At the rVV10 level, Bi substituting for Nb (site 2 of 2) in SnNb2MoS8 (P3m1) (1 in 6) shows a unit-cell parameter a of 3.457 angstrom, a c of 24.38 angstrom, a mean dopant-site bond length (CN = 6) of 2.816 angstrom and a ΔV_atom/V_atom of 2.867 %.
At the r²SCAN level, FePt3Ga (C2/c) shows a unit-cell parameter a of 4.490 angstrom, a b-axis length of 14.84 angstrom, a c of 4.491 angstrom, a density ρ of 16.17 g cm⁻³, an average distance from each atom to its closest neighbor of 2.607 angstrom and a lattice parameter β (conventional cell) of 102.8 deg.
According to HSE, a substitutional Sn impurity at the Pb site in Ba1 O6 Pb1 Ti2 (Amm2, No. 38) (1 in 4) has a unit-cell parameter a of 3.852 angstrom, a b-axis length of 7.690 angstrom, a c of 9.302 angstrom, a mean dopant-site bond length (CN = 8) of 2.644 angstrom and a ΔV_atom/V_atom of 2.790 %.
According to r²SCAN, a substitutional Pt impurity at the Ag site (5-fold site) in Ag2 H1 O4 P1 (P3_112, No. 151) (1 in 6) has a unit-cell parameter a of 6.487 angstrom, a c of 8.341 angstrom, a mean dopant-site bond length (CN = 2) of 2.031 angstrom and a ΔV_atom/V_atom of -0.259 %.
According to r²SCAN, Ga substituting for Hg (site 1 of 2) in BeHg6Te7 (R3) (1 in 12) has a unit-cell parameter a of 11.98 angstrom, a c of 11.21 angstrom, a mean dopant-site bond length (CN = 4) of 2.691 angstrom and a ΔV_atom/V_atom of -0.317 %.
According to r²SCAN, Ca2SnGeTe4 (P2/m) has a unit-cell parameter a of 7.715 angstrom, a b-axis length of 4.448 angstrom and a c of 7.773 angstrom.
According to r²SCAN, a substitutional Al impurity at the Zn site in B2 ScZn (1 in 16) has a unit-cell parameter a of 3.335 angstrom, a mean dopant-site bond length (CN = 8) of 2.926 angstrom and a ΔV_atom/V_atom of 0.322 %.
At the r²SCAN level, Ga7As2Sb5 (Cm) shows a unit-cell parameter a of 7.359 angstrom, a b-axis length of 4.249 angstrom and a c of 24.40 angstrom.
At the r²SCAN level, a substitutional Mg impurity at the Al site (next to 4 Sb) in Al2 Ga1 P1 Sb2 (P3m1, No. 156) (1 in 18) shows a unit-cell parameter a of 4.199 angstrom, a c of 10.38 angstrom, a mean dopant-site bond length (CN = 4) of 2.711 angstrom and a ΔV_atom/V_atom of 0.266 %.
At the HSE level, a substitutional Se impurity at the vanadium site in CrVO4-type InVO4 (1 in 6) shows a unit-cell parameter a of 5.808 angstrom, a b-axis length of 8.445 angstrom, a c of 6.690 angstrom, a mean dopant-site bond length (CN = 4) of 1.751 angstrom and a ΔV_atom/V_atom of 0.370 %.
According to r²SCAN, a substitutional Bi impurity at the Ge site (next to 6 Te) in Ge4 Se1 Sn2 Te5 (Pm, No. 6) (1 in 8) (remark: doubtful: the cells may differ in a second way, such as a distortion that only some of them made, so their differences needn't come from the stated change) has a unit-cell parameter a of 4.532 angstrom, a b-axis length of 4.214 angstrom, a c of 18.92 angstrom, a mean dopant-site bond length (CN = 6) of 3.237 angstrom and a ΔV_atom/V_atom of 1.545 %.
At the r²SCAN level, Ag2SbAlTe4 (I-4) shows a unit-cell parameter a of 6.504 angstrom and a c of 12.87 angstrom.